| formula | system | method | remark | result |
|---|---|---|---|---|
| amorphous phase of In-Ga-Zn-O with 1:2:1 cation stoichiometry | O atom (bonded to 3 In; to 3 In and 1 Zn without the defect; 3.51 Å from the defect) at an O vacancy holding one H (charge +1; as H on metal; the missing O was bonded to 2 Ga and 1 Zn; nearest metals Ga at 1.7 Å, Zn at 2.2 Å, Ga at 2.9 Å, Ga at 3.0 Å and Zn at 3.3 Å) | DFT-r2SCAN | not checked against measurements; a learned potential made the glass; includes a lasting rearrangement of the glass; without the cell's charged background, about 0.2 eV higher per unit of positive charge; with the core hole its sign may differ | initial-state O 1s core-level binding energy shift relative to the O average in the defect-free film -0.38 eV; O 1s binding energy shift in the initial-state approximation, relative to the same atom without the defect -0.67 eV |
| amorphous phase of In-Ga-Zn-O with 2:3:1 cation stoichiometry | O atom (bonded to 1 In and 2 Ga; 3.55 Å from the defect) at interstitial H (charge +1; as a hydroxyl; nearest metals Ga at 2.4 Å, Ga at 2.5 Å, Ga at 2.9 Å, Ga at 2.9 Å and In at 3.4 Å) | DFT-r2SCAN | not checked against measurements; a learned potential made the glass; without the cell's charged background, about 0.2 eV higher per unit of positive charge; with the core hole its sign may differ | initial-state O 1s core-level binding energy shift relative to the O average in the defect-free film 0.16 eV; O 1s binding energy shift in the initial-state approximation, relative to the same atom without the defect 0.10 eV |
| amorphous ternary oxide containing indium and gallium in a mole ratio of 1 to 5 | O atom (bonded to 1 In and 3 Ga; 3.20 Å from the defect) at interstitial H (charge +1; as a hydroxyl; nearest metals Ga at 2.5 Å, In at 2.6 Å, Ga at 2.6 Å, Ga at 2.7 Å and In at 2.8 Å) | DFT-r2SCAN | not checked against measurements; a learned potential made the glass; without the cell's charged background, about 0.2 eV higher per unit of positive charge; with the core hole its sign may differ | initial-state O 1s core-level binding energy shift relative to the O average in the defect-free film 0.31 eV; O 1s binding energy shift in the initial-state approximation, relative to the same atom without the defect -0.03 eV |
| amorphous phase of In-Ga-Zn-O with 1:4:1 cation stoichiometry | O atom (bonded to 1 In and 2 Ga; 3.39 Å from the defect) at interstitial H (charge -1; as a hydroxyl; nearest metals Ga at 2.4 Å, Ga at 2.6 Å, Zn at 2.7 Å, Ga at 2.8 Å and In at 3.0 Å) | DFT-r2SCAN | not checked against measurements; a learned potential made the glass; it may ionize in a larger cell; metals trap two of the electrons, and in HSE06 such forms are almost never as stable as charge +1; without the cell's charged background, about 0.2 eV higher per unit of positive charge; with the core hole its sign may differ | initial-state O 1s core-level binding energy shift relative to the O average in the defect-free film -0.18 eV; O 1s binding energy shift in the initial-state approximation, relative to the same atom without the defect 0.13 eV |
| amorphous Ga-Zn oxide (Ga:Zn = 5:1) | O atom (bonded to 3 Ga; 3.81 Å from the defect) at interstitial H (charge -1; as H on metal; nearest metals Ga at 1.7 Å, Ga at 1.9 Å, Ga at 2.7 Å, Ga at 3.3 Å and Ga at 3.4 Å) | DFT-r2SCAN | not checked against measurements; a learned potential made the glass; usually not the lowest form at this charge; without the cell's charged background, about 0.2 eV higher per unit of positive charge; with the core hole its sign may differ | initial-state O 1s core-level binding energy shift relative to the O average in the defect-free film 0.01 eV; O 1s binding energy shift in the initial-state approximation, relative to the same atom without the defect -0.05 eV |
| amorphous In-Ga-Zn oxide (In:Ga:Zn = 3:1:1) | O atom (bonded to 2 In and 2 Zn; 3.27 Å from the defect) at an O vacancy with one H 3.6 Å away (charge -1; as H on metal; the missing O was bonded to 2 In and 1 Zn; the metals nearest to the vacant site are In at 1.6 Å, In at 2.1 Å, In at 2.2 Å, Zn at 2.6 Å and Zn at 3.1 Å) | DFT-r2SCAN | not checked against measurements; a learned potential made the glass; it may ionize in a larger cell; metals trap two of the electrons, and in HSE06 such forms are almost never as stable as charge +1; without the cell's charged background, about 0.2 eV higher per unit of positive charge; with the core hole its sign may differ | initial-state O 1s core-level binding energy shift relative to the O average in the defect-free film -0.23 eV; O 1s binding energy shift in the initial-state approximation, relative to the same atom without the defect -0.09 eV |
| amorphous ternary oxide containing indium and zinc in a mole ratio of 1 to 5 | O vacancy holding two H (charge +2) | DFT-r2SCAN | not checked against measurements; a learned potential made the glass; without the cell's charged background, about 0.2 eV higher per unit of positive charge; with the core hole its sign may differ; some sites include a lasting rearrangement of the glass | site-averaged initial-state chemical shift of the O 1s binding energy (mean for O up to 4 Å from the defect, OH groups excluded, relative to their own defect-free values, 6 defect sites) 0.10 eV; initial-state ΔEB(O 1s) (mean for non-hydroxyl O within 4 Å of the defect, referenced to the same atoms in the defect-free cell, lowest of 6 sites) 0.04 eV; initial-state ΔEB(O 1s) (mean for non-hydroxyl O within 4 Å of the defect, referenced to the same atoms in the defect-free cell, highest of 6 sites) 0.17 eV |
| amorphous ternary oxide containing indium and gallium in a mole ratio of 1 to 2 | O atom (bonded to 1 In and 2 Ga; 2.93 Å from the defect) at an O vacancy (charge 0; the missing O was bonded to 1 In and 2 Ga; nearest metals Ga at 1.2 Å, In at 2.2 Å, Ga at 2.6 Å, Ga at 2.8 Å and Ga at 3.5 Å) | DFT-r2SCAN | not checked against measurements; a learned potential made the glass; with the core hole its sign may differ | initial-state O 1s core-level binding energy shift relative to the O average in the defect-free film 0.09 eV; O 1s binding energy shift in the initial-state approximation, relative to the same atom without the defect -0.23 eV |